DFT results

With PBEsol, we obtain for the (0 1 0) face of SiO2 (silica) (Cc) (thickness t = 8.7 Å) a mean nearest-neighbor separation of 1.579 Å, a slab thickness d between the centres of the outermost atoms of 7.283 Å and a shortest interatomic contact of 1.538 Å. With HSEsol, we obtain for the (100) surface of K5Ba2Sb3 (I4/mmm) (11.6 Å film) an EA of 2.01 eV. With LAK, we obtain for a neutral vacancy on the Al sublattice in AlN (aluminum nitride) (F-43m) (supercell size: 32 atoms, chemical potential limit: Al-rich) (remark: doubtful: it includes the strain energy of another functional's geometry) a ΔEf of 8.95 eV. With PBEsol, we obtain for In5P2As3(11-20) surface (R3m) (thickness t = 6.4 Å) a surface energy γ of 0.63 J m⁻². Calculations on MoRuSi2 (Pmm2) with PBEsol yield a mean density of states in a window of roughly ±0.4 eV centred on EF of 0.420 states/eV per atom and a ΔE_mix vs. P-6m2 RuSi and P-6m2 MoSi of -39.01 meV/atom. Calculations on a 2D slab of Hf2P3I3 (Pm) (layer count 2) with PBE+D3(BJ) (remark: doubtful) yield a WF of 4.16 eV. Calculations on a neutral As antisite on the Ga site in InGaNAs (R3m) (28 atoms per supercell) with PBE (remark: doubtful: the result may have an error that comes from the set-up or the analysis) yield a mean outward relaxation of the nearest neighbours around the defect of -0.009 Å. Calculations on WAlN2(11-20) surface (P3m1) (thickness t = 5.9 Å) with PBE (remark: doubtful: it includes the strain energy of another functional's geometry) yield a surface energy γ of 1.42 J m⁻². Calculations on Si-site Al in GeSi2O6 (C2) (with 12.5% aluminum) with PBE yield a unit-cell edge length a of 8.850 Å, a b lattice parameter of 5.058 Å, a c of 5.604 Å, a ⟨d⟩ from the doped site to its 4 NNs of 1.760 Å and a volume change per atom of 2.059 %. Calculations on a neutral vacancy on the Al sublattice in MoFe2Al (I4/mmm) (32-atom supercell, referenced to the pure elements) with r2SCAN yield a ΔEf of 3.30 eV. Calculations on Zr-site Hf (next to 4 S and 4 Se) in a sheet of ZrSeS2 (sublattice concentration 1/8) with PBEsol (remark: doubtful) yield an EA of 4.84 eV. With LAK, we obtain for a neutral H interstitial in HfSn3O8 (Cmmm) (24-atom cell, from the pure elements) (remark: doubtful: it includes the strain energy of another functional's geometry) a ΔEf of 1.69 eV. With HSE03, we obtain for Mg3CdO4 (P-43m) a calculated bandgap energy of 3.37 eV. With LDA, we obtain for Al substituting for Ge (site 1 of 3) in Ge3Si3N8 (Cc) (1 in 6) (remark: doubtful) a net spin magnetisation per cell of 0.410 μ_B and a maximum local spin moment of 0.072 μ_B. Calculations on Zn3SeTe2 (P3m1) with PBEsol+D3 yield a formation energy per atom of -0.28 eV per atom. With PBEsol, we obtain for a neutral Ag antisite on the Cu site in AgCu2Sn (Cmcm) (32 atoms per supercell) a mean outward relaxation of the nearest neighbours around the defect of 0.040 Å and a displacement d_max of the most displaced host atom of 0.083 Å. With rSCAN, we obtain for the (100) surface of HfTiO4 (I-4m2) (7.7 Å film) an ionization potential (IP) of 7.17 eV. Experimentally, bulk NaCl (NaCl structure, Fm-3m) has a band gap of 8.5 eV (approximate value). Calculations on the (1 1 0) face of NaCl (sodium chloride) (thickness t = 7.9 Å) with r2SCAN+D3(BJ) yield a calculated minimum direct band gap of 5.167 eV. Calculations on CdZnCl2Br2 (Cm) with PET-OMAD-S+D3(BJ) (machine-learned potential) (remark: without LO-TO splitting) yield a highest optical phonon frequency at Γ of 238 cm-1. With PET-MAD-S 1.6 (machine-learned potential), we obtain for the (001) surface of MgAl (Fd-3m) (4.2 Å film) a surface energy γ of 0.90 J m⁻². Calculations on Se-site Cl (site 6 of 6) in SnPt3S2Se6 (P3m1) (with 4.17% chlorine) with LDA yield a mean density of states in a window of roughly ±0.4 eV centred on EF of 0.182 states/eV per atom. Calculations on CoCuAl (P3m1) with PBE yield a bulk modulus B of 135 GPa. With r2SCAN+rVV10, we obtain for HgP4(0 1 0) surface (P2_1/c) (thickness t = 7.8 Å) an EA of 4.46 eV. Experimentally, WO2 (P21/c) has a formation enthalpy of -587 kJ/mol. Calculations on rutile WO2 (P42/mnm) with WC yield a formation energy per atom of -2.03 eV per atom. Calculations on W4MoN5 (P-6m2) with r2SCAN yield a mean density of states in a window of roughly ±0.4 eV centred on EF of 0.533 states/eV per atom. With PBE, we obtain for Nb4Si3C (Pm-3m) a mean density of states in a window of roughly ±0.4 eV centred on EF of 0.591 states/eV per atom. With PET-OMat-S (machine-learned potential), we obtain for a neutral vacancy on the Pt sublattice in tetragonal diplatinum silicide (supercell size: 24 atoms, chemical potential limit: Si-rich) a ΔEf of 0.59 eV. Calculations on a (11-20) slab of MgSiAs2 (magnesium silicon arsenide) (slab thickness of about 10 Å, surface indexed in the ordered cell) with PBEsol yield an ionization potential (IP) of 4.73 eV. In the lab, WO3 (P21/c) shows an electron affinity of 6.4 eV. Calculations on tetragonal tungsten trioxide(1 0 0) surface (P4/ncc) (thickness t = 5.2 Å) with vdW-DF-cx yield an EA of 5.28 eV. With PBE, we obtain for the (100) surface of tetragonal CsO2 (I4/mmm) (8.9 Å film) a surface energy γ of 0.18 J m⁻². Experiment gives undoped AgI (wurtzite, P63mc) a band gap of 2.8 eV (300 K). Calculations on Se substituting for I in AgI (I-4m2) (under +3% of biaxial strain in the (001) plane, 1 in 16) with HSE06 yield a calculated widest gap in the density of states around EF of 1.765 eV, a calculated energy gap between occupied and unoccupied states of 0.331 eV and a maximum local spin moment of 0.273 μ_B. Calculations on TiVO4 (P2_1/m) with PBEsol yield a maximum local spin moment of 0.902 μ_B.